DFT results

Formula & Symmetry & Method & Distance from the holes' edge to the other spin's [eV] \\
\hline
IrTe6Cl3 & R-3c, No. 167 & r²SCAN+D4 & 0.00 \\
YInSb2O8 & P-31m & a calculation of effective masses (r²SCAN on HSE06's structure, without spin-orbit coupling) & 0.00 \\
Y2Bi4O9 & C222, No. 21 & a calculation of effective masses (r²SCAN on HSE06's structure, without spin-orbit coupling) & 0.00 \\
SnGeI4 & P21 & a calculation of effective masses (r²SCAN on HSE06+D3's structure, without spin-orbit coupling) & 0.00 \\